DFT results

diffusion of the interstitial H along the coincidence interface of tetragonal MoSi2(110) with Si-terminated 3C-SiC(111), matched at 4:9 surface cells, rotated by 0.1°, SiC strained by -2% and -2.3% by RPBE (remark: the same calculation in r2SCAN missed its lab check; an idealized interface) => E_segr vs the same defect in bulk MoSi2 (<0 = bound) -1.16 eV
diffusion of the interstitial C along the coincidence interface of tetragonal MoSi2(110) with Ru(0001), matched at 7:19 surface cells, rotated by 4.2°, Ru strained by 1.6% and 1.3% by r²SCAN (remark: this method missed its lab check; an idealized interface) => E_segr vs the same defect in bulk MoSi2 (<0 = bound) -3.51 eV
diffusion of the Si self-interstitial along the coincidence interface of tetragonal MoSi2(110) with TiN(001), matched at 6:12 surface cells, rotated by 1.7°, TiN strained by 2.7% and -3.8% by GGA-PBEsol (remark: the same calculation in r2SCAN missed its lab check; an idealized interface) => E_segr vs the same defect in bulk MoSi2 (<0 = bound) -3.61 eV